Computed values

We ran MS0 on Sc2Cu2Hf2AsS7 (Pmc21) (far pair) (remark: doubtful: it includes the strain energy of another functional's geometry) and found that its pair interaction energy (negative = attractive) is -0.018 eV.
When Ta7GeCo4 (Immm) (close pair) is calculated with GGA-PBEsol, the pair interaction energy (negative = attractive) is -0.105 eV.
We ran rMS-RPBEl on Al7GeC4O4 (No. 160) (middle one of the dopant pairs) (remark: doubtful: it includes the strain energy of another functional's geometry) and found that its pair interaction energy (negative = attractive) is -1.496 eV.
When ordered ZnS0.2Te0.1Se0.7 (No. 1) (dopants on mutually distant sites) is calculated with GGA-PBEsol (remark: doubtful: the cell, or its vacuum, may be too small for this result), the pair interaction energy (negative = attractive) is -0.033 eV.
When Al3GaB4CN7 (No. 1) (middle one of the dopant pairs) is calculated with LDA (remark: doubtful: it includes the strain energy of another functional's geometry), the pair interaction energy (negative = attractive) is -2.955 eV.
We ran r²SCAN+rVV10 on Fe8ReCo7 (No. 65) (middle one of the dopant pairs) (remark: doubtful: it includes the strain energy of another functional's geometry) and found that its pair interaction energy (negative = attractive) is 0.025 eV.
We ran CHGNet 0.3.0 (machine-learned potential) on Pt8PdNi7 (No. 139) (middle one of the dopant pairs) and found that its pair interaction energy (negative = attractive) is -0.029 eV.
We ran r²SCAN+SOC on Cu6PdAg9 (No. 160) (middle one of the dopant pairs) (remark: doubtful: it includes the strain energy of another functional's geometry) and found that its pair interaction energy (negative = attractive) is -0.012 eV.
When Ir4SeO7 (No. 148) (near configuration) is calculated with r²SCAN+D3(BJ) (remark: doubtful: it includes the strain energy of another functional's geometry), the pair interaction energy (negative = attractive) is -1.414 eV.
When Al7SiP6As2 (No. 44) (middle one of the dopant pairs) is calculated with SCAN+rVV10 (remark: doubtful: it includes the strain energy of another functional's geometry), the pair interaction energy (negative = attractive) is 0.008 eV.
When Ta3Li3O8N (No. 2) (near configuration) is calculated with r²SCAN+D3(BJ)-ATM, the pair interaction energy (negative = attractive) is -1.794 eV.
When Zn2Ag4YSr9 (No. 1) (near configuration) is calculated with HSE (remark: doubtful: it includes the strain energy of another functional's geometry), the pair interaction energy (negative = attractive) is -0.320 eV.
When Rb6Zn3PTe5 (P-1) (close pair) is calculated with r²SCAN, the pair interaction energy (negative = attractive) is -0.389 eV.
We ran r²SCAN on In6ZnP5As2 (No. 5) (dopants on mutually distant sites) and found that its pair interaction energy (negative = attractive) is 0.061 eV.
When Co2S25 (No. 1) (dopants on mutually distant sites) is calculated with LDA (remark: doubtful: it includes the strain energy of another functional's geometry), the pair interaction energy (negative = attractive) is -1.631 eV.
When Hf7PdN8 (Cm) (far pair) is calculated with HSE12s (remark: doubtful: it includes the strain energy of another functional's geometry), the pair interaction energy (negative = attractive) is -0.546 eV.